Calculated properties

compound & space group & system & theory & work function [eV] & lab value \\
\hline
Ga₂Fe₆B & P6̄2m, hexagonal & (0001) facet, top layer Fe₃Ga₂, then Fe₃B & DFT-r2SCAN & 4.20 & - \\
Ba3Ru2O7 & I4/mmm & (001) surface, ending in O over Ba & DFT-r2SCAN & 1.63 & - \\
Al₂PtHf₆ & P6̄2m, hexagonal & (101̄0) facet, top layer Hf₂Pt, then Hf & DFT-r2SCAN & 4.29 & - \\
RuSmSi & P4/nmm, tetragonal & (001) facet, top layer Sm, then Si & DFT-r2SCAN & 2.58 & - \\
Al₃Y₉O₂ & P3̄m1, trigonal & (101̄0) facet, top layer YAl, then 2 Y & DFT-r2SCAN & 3.27 & - \\
ScLaSb & I4/mmm, tetragonal & (103) facet, top layer Sb, then La & r2SCAN+rVV10 & 3.74 & - \\
RhTi₅Sb₂ & I4/mcm, tetragonal & (101) facet, top layer a half layer of TiRh, then Ti & DFT-r2SCAN & 3.60 & - \\
YGe₃ & Cmcm, orthorhombic & (010) facet, top layer Y, then Ge & DFT-r2SCAN & 2.54 & - \\
In₃Ru & P4₂/mnm, tetragonal & (111) facet, top layer 2 In, then Ru & DFT-r2SCAN & 4.21 & - \\
Ni & P6₃/mmc, hexagonal & (101̄1) facet, top layer Ni, then Ni and Ni & DFT-r2SCAN & 4.74 & Ni (Fm-3m): work function = 5.2 eV \\
Ti₂P & P6̄2m, hexagonal & (112̄0) facet, top layer 2 Ti, then 3 P & DFT-r2SCAN & 3.23 & - \\
ZrSc₃O₆ & P2₁/m, monoclinic & (100) facet, top layer Sc, then O & DFT-r2SCAN & 3.83 & - \\
Fe₃MnHf₂ & R3̄m, rhombohedral & (0001) facet, top layer Hf, then Mn & DFT-r2SCAN & 4.01 & - \\
Al₈Cu₄Ca & I4/mmm, tetragonal & (100) facet, top layer Al, then Al and 4 Cu & DFT-r2SCAN & 4.30 & - \\
Y6PtSe2S3 & C2/m & (001) surface, ending in S over Y and Se & DFT-r2SCAN & 3.83 & - \\
nowackiite (Zn₃Cu₆As₄S₁₂) & - & (101̄1) facet, top layer S, then Cu and Zn & DFT-r2SCAN & 5.84 & - \\
TlCa₃ & Fm3̄m, cubic & (100) facet, top layer a half layer of Ca, then CaTl & DFT-r2SCAN & 3.13 & - \\
YbBCO (Cu₃YbBa₂O₇) & - & (001) facet, top layer Ba, then O & DFT-r2SCAN & 1.87 & - \\
Co₂CaSi₂ & I4/mmm, tetragonal & (101) facet, top layer a half layer of Ca, then Co & DFT-r2SCAN & 2.83 & - \\
NbAs & P6̄m2, hexagonal & (101̄1) facet, top layer As, then Nb & DFT-r2SCAN & 4.51 & - \\
ordered Ta₀.₇₅Nb₀.₂₅C & Cmmm, orthorhombic & (110) facet, top layer a half layer of TaNb, then 2 C & DFT-r2SCAN & 3.62 & - \\
Mo₆AgS₈ & R3̄, rhombohedral & (112̄0) facet, top layer S, then MoS & DFT-r2SCAN & 5.40 & - \\
Pd₂Zr₄O & Fd3̄m, cubic & (111) facet, top layer Pd, then 3 Zr & DFT-r2SCAN & 3.70 & - \\
ordered Sr₀.₂₅Ca₀.₇₅Mg₂ & R3m, rhombohedral & (0001) facet, top layer a half layer of Sr, then Mg & DFT-r2SCAN & 2.93 & - \\